Simulation summary

Formula & Space group & System & Theory & Remark & Result \\
\hline
amorphous In-Ga-Zn oxide (In:Ga:Zn = 1:3:6) & - & Zn atom (neighbours O at 1.94, 1.96, 1.99 and 2.03 Å; H at 1.81 Å; nearest metal Zn at 2.84 Å; 1.81 Å from the defect) at interstitial H (charge 0; as H on metal; nearest metals Zn at 1.8 Å, Zn at 2.4 Å, Ga at 2.7 Å, Ga at 2.8 Å and In at 3.3 Å) & r2SCAN & a learned potential made the glass; the structure isn't a minimum in HSE06; this form is never the stable one in HSE06 & net s spin on the atom (in its PAW sphere) -0.011 electrons; net p spin on the atom (in its PAW sphere) 0.000 electrons; net d spin on the atom (in its PAW sphere) 0.071 electrons \\
amorphous Ta2O5 with 4.7 OH per nm² & - & reaction O-H* + MoCl5 → O-MoCl4* + HCl at a full inhibitor layer of aniline (bound by aniline + OH* → C6H6N* + H2O; 3.9 per nm²), less one molecule per cell,, 1.27 nm² cell, gas at 10 Pa & transition-state theory on r²SCAN+rVV10 & not checked against measurements; one patch of a glass that a learned potential made; the adsorbed precursor is ionized, so this holds only at about one per cell; the slab has a lower form; with estimated vibrations & log10 of the prefactor of the reaction from the adsorbed state in s⁻¹ (400 °C) 12.3; log10 of the rate constant of the reaction from the adsorbed state in s⁻¹ (400 °C) 7.4 \\
removal of one hydrogen atom from an isolated SeH(CF3) molecule to leave Se(CF3) & - & - & CCSD(T)//ωB97X-D3(BJ) & not checked against measurements & bond dissociation energy at 0 K 3.30 eV \\
[Si(C2H4NO2)(OH)4]⁻(aq) & - & trigonal bipyramidal, singlet, ligand bound by 1 amine N; ligand, in any protonation state: glycinate & ωB97M-V/SMD//B3LYP-D4 with 12 explicit outer waters & - & total intrinsic atomic orbital charge on the outer waters -0.34 e \\
reaction cyclo[C(CH(CH3)2)CHCHC(CH3)(O)CHCH]* → cymene* + O* on Ru(10-15) & - & cymene: p-cymene & optB88-vdW//rev-vdW-DF2 & the same calculation in rev-vdW-DF2 missed its lab check & activation barrier from the adsorbed reactant 0.12 eV \\
gas-phase dissociative ionization e⁻ + GaF3(thf) → GaF2(thf) + F⁺ + 2 e⁻ & - & thf: tetrahydrofuran & r²SCAN-D4//ωB97X-D3(BJ) & not checked against measurements & thermochemical threshold energy at 0 K 23.03 eV \\
OH-terminated amorphous Al2O3 (7.2 OH nm⁻²) & - & reaction [C5H7O2]* + Ru(EtCp)2 → EtCp* + [C5H7O2]Ru(EtCp)* (Ru(EtCp)2 = bis(ethylcyclopentadienyl)ruthenium) at a full inhibitor layer of acetylacetone (enol) (bound by Hacac + OH* → C5H7O2* + H2O; 3.6 per nm²), 1.11 nm² cell, gas at 10 Pa & transition-state theory on HSE06-D3(BJ)//r²SCAN+rVV10 & not checked against measurements; a surface atom is drawn up, over an unknown barrier; crowded by its periodic images; from a constrained structure, not a true saddle; one patch of a glass that a learned potential made; the final products' energy is unknown; the slab has a lower form; with estimated vibrations & log10 of the net rate per site in s⁻¹, ignoring competing reactions (150 °C) -46.7; log10 of the net rate per site in s⁻¹, ignoring competing reactions (250 °C) -38.2; log10 of the net rate per site in s⁻¹, ignoring competing reactions (350 °C) -32.5 \\
monoclinic HfO2 & - & yttrium substitutional on hafnium (Y_Hf), charge +1, spin 1, about C1 symmetry, nucleus: Y with 7 O at 2.17 to 2.36 Å, part of the defect, 2.36 Å from the atom with the most spin & PBEsol on HSE06 geometries & a lower, rearranged state exists & net spin on the atom (in its Voronoi cell) 0.000 electrons \\
α-quartz SiO2 & P3221 & As on Si's site next to a vacancy of O, charge 0, spin 1/2, about C1 symmetry, nucleus: O with 2 Si at 1.62 Å, 1.62 Å from the atom with the most spin, the lower in isotropic coupling's size of 2 such & DD-PBE0 on HSE06 geometries & - & isotropic ¹⁷O hyperfine coupling a -52.2 MHz; axial ¹⁷O hyperfine coupling b (A∥ = a + 2b) -9.18 MHz; quadrupole coupling eQVzz/h of ¹⁷O -5.33 MHz; net spin on the atom (in its Voronoi cell) 0.056 electrons \\
InGaZnO4 in the amorphous phase & - & In atom (bonded to 5 O; 2.72 Å from the defect) at interstitial H (charge -1; as H on metal; nearest metals In at 2.1 Å, In at 2.1 Å, Zn at 2.7 Å, Ga at 2.7 Å and In at 2.7 Å) & LAK on r²SCAN geometries & such values missed their lab check, which had only other elements; a learned potential made the glass; usually not the lowest form at this charge & quadrupole coupling C_Q of ¹¹⁵In 150 MHz \\
gaseous AlMeBr & - & name: bromo(methyl)aluminium & ωB97M-V//ωB97X-D3(BJ) & - & adiabatic ionization energy 6.73 eV \\
Cu & Fm-3m & Si-F pair (Si on Cu's site and F on Cu's site), 108-site supercell & r2SCAN & - & Si-F distance (in the most stable configuration found) 3.08 Å \\